Simulation summary

TiAg2 in P4/nmm, no. 129
functional: SevenNet-l3i5 (machine-learned potential)
min. optical phonon freq. at Γ (imag. as negative): 58.84 cm⁻¹

MoRuIrO6 in P3m1, no. 156, +1% (0001) biaxial strain, out-of-plane dimension fixed
functional: PBEsol
remark: without LO-TO splitting
highest Γ-point phonon frequency: 589 cm⁻¹

MgCd4S2Te3 in R3m, no. 160
functional: PBEsol
shear modulus (VRH average): 14.35 GPa
isotropic Young's modulus in the Voigt–Reuss–Hill (VRH) scheme: 38.96 GPa
elastic constant C11: 67.94 GPa
elastic constant C12: 34.61 GPa
elastic constant C13: 32.10 GPa
elastic constant C33: 76.24 GPa

Ba5Ga in P4/mmm, no. 123
functional: MACE-MPA-0 (machine-learned potential)
shear modulus (VRH average): 7.55 GPa
isotropic Young's modulus in the Voigt–Reuss–Hill (VRH) scheme: 19.02 GPa
elastic constant C11: 29.38 GPa
elastic constant C12: 5.31 GPa
elastic constant C13: 8.85 GPa
elastic constant C33: 16.47 GPa

RbCsPb2As2 in C2/m, no. 12
functional: LDA
ΔE_f: -0.36 eV/atom

half-Heusler TaRuSb, +3.6% [001] uniaxial strain
functional: LDA
volume per atom: 18.9 Å³ per atom

Ga3AsS2 in Immm, no. 71
functional: HSE06
mean density of states in a window of roughly ±0.2 eV centred on E_F: 0.218 states/eV per atom
shear modulus (VRH average): 38.64 GPa
isotropic Young's modulus in the Voigt–Reuss–Hill (VRH) scheme: 98.60 GPa
Poisson's ratio ν_H in the Hill approximation: 0.276
v_L (polycrystal): 4.848 km/s
S-wave velocity of the polycrystalline material: 2.698 km/s

CdHg4Se3Te2 in Imm2, -0.8% biaxial strain in the (001) plane
functional: Stillinger-Weber (force field)
min. optical phonon freq. at Γ (imag. as negative): 33.70 cm⁻¹